According to hybrid DFT (HSE06), CoGaAl2 (space group Cmcm, orthorhombic) has an average DOS within approximately ±0.2 eV of the Fermi level of 0.231 states/eV per atom, a G_VRH of 55.20 GPa, a modulus of elasticity (Hill average) of 143.0 GPa, a VRH Poisson's ratio of 0.295, a longitudinal sound velocity vl (polycrystalline) of 5.892 km s⁻¹ and an isotropic aggregate VS of 3.178 km s⁻¹.
According to DFT-PBEsol, HfZr4C4As (space group I4/mmm, tetragonal) has an average DOS within approximately ±0.2 eV of the Fermi level of 0.207 states/eV per atom.
At the DFT (LDA) level, FeIr4In3 (space group P4/mmm, tetragonal) (-2.4% biaxial strain in the (001) plane) shows an average DOS within approximately ±0.2 eV of the Fermi level of 0.666 states/eV per atom, a spin polarisation near the Fermi level of -14.61 %, a largest on-site spin moment of 2.946 μB, a μ_orb of the most magnetic element of 0.156 μB, a total energy per atom referenced to zero strain of 12.01 meV atom⁻¹ and a mean in-plane normal stress in the tension-positive convention of -4.873 GPa.
At the hybrid DFT (HSE06) level, Sc5GaTe4 (space group I4/m, tetragonal) (at 0.5 GPa) shows an average DOS within approximately ±0.2 eV of the Fermi level of 0.355 states/eV per atom.